Computed values

beta-trisilicon tetranitride, N_i center, charge -2, spin 1/2, about C1 symmetry, nucleus: N with 3 Si at 1.76 to 1.83 Å, part of the defect and with the most spin / PBEsol on HSE06 geometries (remark: this charge is never the stable one) / isotropic ¹⁴N hyperfine coupling a: 13.4 MHz / axial ¹⁴N hyperfine coupling b (A∥ = a + 2b): 25.9 MHz / quadrupole coupling eQVzz/h of ¹⁴N: 2.51 MHz / net spin on the atom (in its Voronoi cell): 0.466 electrons